With DFT-r2SCAN, we obtain for Pd8InTe2 (space group C2/m) a mean net atomic charge of Pd from Bader analysis of -0.18 e, a mean net atomic charge of In from Bader analysis of 0.84 e and a mean net atomic charge of Te from Bader analysis of 0.29 e. With r2SCAN+rVV10, we obtain for the manganese vanadium selenide Mn2VSe3 (space group P21/m) a mean net atomic charge of Mn from Bader analysis of 0.91 e, a mean net atomic charge of V from Bader analysis of 1.15 e and a mean net atomic charge of Se from Bader analysis of -0.99 e.